First-principles data

interstitial O near the interface of amorphous HfO2 on amorphous Al2O3, 1.7 Å into the amorphous Al2O3 from interface 1, bonded to 2 Al + 1 Hf at charge +2, bonded to 3 Al at charge -2 by HSE (remark: one site in one model; the defect moves or rebonds away from this site; its depth differs with its charge; this method missed its lab check; includes rebonding) → vertical charge transition level above the VBM of amorphous HfO2 (charge +1 → 0) 2.93 eV, reorganisation energy released in charge state 0 after vertical charge transition from +1 1.82 eV, configuration-coordinate difference ΔQ between the +1 and 0 charge states 20.5 amu^½ Å